First-principles data

Q: What does HSE06 hybrid DFT give for CsGdO₂ (space group P6₃/mmc, hexagonal)?
A: The calculated E_gap is 3.93 eV.

Task: estimate the r2SCAN meta-GGA result for Mg2Sc6O (space group Fm-3m).
Answer: Hill-averaged Poisson ratio 0.228, longitudinal acoustic velocity (polycrystalline average) 6.508 km s⁻¹, transverse elastic wave velocity in the polycrystal 3.863 km s⁻¹ and Debye temperature Θ_D from the average sound velocity 461.9 K

Q: What does MACE-MPA-0+D3(BJ) (machine-learned potential) give for Cu2ScGaSe4 (space group I-42m) (remark: without LO-TO splitting)?
A: The highest Γ-point phonon frequency is 259 cm^-1.

Task: estimate the SCAN result for SrAuAs (space group P6̄m2, hexagonal) (at the lattice parameters of SrAuP).
Answer: N(E) within ~0.2 eV of E_F 0.191 states/eV per atom

Task: estimate the rMS-RPBEl result for Ca₂AlC₄ (space group I4/mmm, tetragonal).
Answer: calculated E_gap 0.00 eV

Q: What does r2SCAN meta-GGA give for Bi₄O₇ (space group P1̄, triclinic) ((100) plane strained biaxially by +3%, remaining dimensions unchanged) (remark: without LO-TO splitting)?
A: The highest Γ-point phonon frequency is 623 cm^-1.

Q: What does DFT (PBEsol) give for IrRh (space group P6̄m2, hexagonal)?
A: The N(E) within ~0.2 eV of E_F is 1.385 states/eV per atom, the average v_F is 4.341 10⁵ m/s, the orientationally averaged unscreened plasma frequency is 8.263 eV, the ħω_p,ab is 7.922 eV, the c-axis unscreened plasma energy is 8.905 eV and the ρ_0λ averaged over transport directions is 4.047 10⁻¹⁶ Ω m².

Task: estimate the HSE06 hybrid DFT result for CsRbLi₂S₂ (space group P4mm, tetragonal).
Answer: calculated E_gap 3.67 eV

Q: What does r2SCAN meta-GGA give for Co₂Ni₂GePb (space group P4mm, tetragonal)?
A: The net spin moment is 0.26 μ_B/atom.

Task: estimate the r2SCAN+D3(BJ) result for Y₂H₂SeS₃ (space group Pm, monoclinic).
Answer: minimum distance from Se to its nearest neighbors 2.753 angstrom and maximum distance from Se to its first-shell neighbors 2.885 angstrom

Q: What does DFT (PBEsol) give for Zr4In2BO (space group P-3m1)?
A: The intrinsic resistivity at 300 K is 47.3 μΩ cm.

Task: estimate the r2SCAN meta-GGA result for GaBP2 (space group P-4m2).
Answer: ΔE_f -0.27 eV per atom

Task: estimate the HSE06 hybrid DFT result for Mn₂Ge (space group P6₃/mmc, hexagonal) (ε_biax = +0.5% in the (0001) plane) (remark: doubtful; without LO-TO splitting).
Answer: highest Γ-point phonon frequency 216 cm^-1

Q: What does HSE06 hybrid DFT give for CaLaAgCu (space group F4̄3m, cubic)?
A: The N(E) within ~0.2 eV of E_F is 0.603 states/eV per atom and the average v_F is 5.398 10⁵ m/s.

Q: What does HSE06 hybrid DFT give for Ba₆MgZnO₈ (space group R32, rhombohedral)?
A: The calculated E_gap is 3.44 eV.

Task: estimate the rSCAN result for Hf3TiRh4Bi4 (space group P-43m).
Answer: cell volume per atom 21.3 Å^3/atom